DFT results

PH2 adsorbed on Ni/Si-terminated NiSi(010) (axes b < a < c)
functional: rev-vdW-DF2
remark: this method missed its lab check
ΔE_form (ref. PH₃(g) and H₂(g)): -1.27 eV

the aqueous equilibrium [Hf(C6H5O7)(OH)(H2O)3] ⇌ [Hf(C6H5O7)(OH)2(H2O)2]⁻ + H⁺, ligand, in any protonation state: citrate
functional: ωB97M-V/SMD//B3LYP-D4 with no outer waters and a literature proton hydration energy
remark: this method missed its lab check; the method's mean absolute error on like measurements is 4.1 log units
acid dissociation constant (pKa) at 25 °C: 2.4
standard reaction free energy ΔG° at 25 °C: 13.7 kJ mol⁻¹

a single Ir adatom on Mo(110), with half a layer of O in threefold hollows (2×1), including any reaction with the surface
functional: PBEsol
remark: the same calculation in r2SCAN+rVV10 missed its lab check; it reacts with the surface, and a lower structure may well be missing
atomic binding energy to the surface, referenced to the atom in vacuum (positive if bound): 6.63 eV

Hg at the Σ9 (221)[1-10] symmetric tilt grain boundary in fcc Al, most stable site, one solute atom per 0.96 nm²
functional: r²SCAN
solute-to-nearest-Al distance for the Hg solute: 2.70 Å
V_Voronoi of the Hg solute: 18.1 Å³